When As on the Sn site (AsSn) in La1 Ni2 Sc1 Sn2 (P-3m1, trigonal) (12.5% As) is calculated with DFT (r2SCAN), the DOS near EF (about ±0.4 eV) is 0.497 states/eV per atom.